Calculated properties

Task: estimate the HSE06 result for BaCaBeN2 in Cmcm.
Answer: calculated density 4.059 g/cm³, mean nearest-neighbor separation 1.924 Å, unit-cell edge length a 5.554 Å, lattice parameter b 11.91 Å, unit cell dimension c 5.303 Å and mean nearest-neighbour (NN) distance of barium for a coordination number of 5 2.761 Å

Task: estimate the r2SCAN result for Ta<sub>2</sub>Mg<sub>4</sub>O<sub>9</sub> in P6<sub>3</sub>/m, #176.
Answer: calculated density 6.027 g/cm³, mean nearest-neighbor separation 1.936 Å, unit-cell edge length a 5.222 Å, unit cell dimension c 14.07 Å and mean first-shell distance at the Mg site 2.348 Å

Task: estimate the r2SCAN result for AuCu in P6/mmm, #191.
Answer: calculated density 13.18 g/cm³, mean nearest-neighbor separation 2.582 Å, unit-cell edge length a 5.119 Å, unit cell dimension c 4.340 Å and mean first-shell distance at the Au site 2.692 Å
Measurements on AuCu (tetra-auricupride, P4/mmm) find a density of 15.03 g/cm³.

Task: estimate the r2SCAN result for CdAg<sub>2</sub>SiTe<sub>4</sub> in I-42m, #121.
Answer: calculated density 5.703 g/cm³, mean nearest-neighbor separation 2.642 Å, unit-cell edge length a 6.309 Å, unit cell dimension c 12.68 Å and average nearest-neighbor distance at the 4-coordinate Ag site 2.771 Å

Q: What does r2SCAN give for Tl<sub>2</sub>SbBi in I-42d, #122?
A: The calculated density is 7.809 g/cm³, the mean nearest-neighbor separation is 2.927 Å, the unit-cell edge length a is 6.804 Å, the unit cell dimension c is 13.59 Å and the average nearest-neighbor distance at the 4-coordinate Tl site is 2.945 Å.

Task: estimate the r2SCAN result for CaO in P6<sub>3</sub>/mmc, #194.
Answer: calculated density 3.388 g/cm³, mean nearest-neighbor separation 2.398 Å, unit-cell edge length a 3.307 Å, unit cell dimension c 5.803 Å and average nearest-neighbor distance at the 6-coordinate Ca site 2.398 Å
Experimentally, CaO (cubic, Fm-3m) has a density of 3300 kg/m³ (293 K).

Task: estimate the r2SCAN result for AuPtTi<sub>2</sub> in Cmmm, #65.
Answer: calculated density 12.79 g/cm³, mean nearest-neighbor separation 2.777 Å, unit-cell edge length a 5.554 Å, lattice parameter b 7.982 Å, unit cell dimension c 2.858 Å and average nearest-neighbor distance at the 12-coordinate Ti site 2.819 Å

Task: estimate the r2SCAN result for Ga<sub>3</sub>P<sub>2</sub>As in P-4m2, #115.
Answer: calculated density 4.550 g/cm³, mean nearest-neighbor separation 2.382 Å, unit-cell edge length a 3.905 Å, unit cell dimension c 16.56 Å and average nearest-neighbor distance at the 4-coordinate Ga site 2.391 Å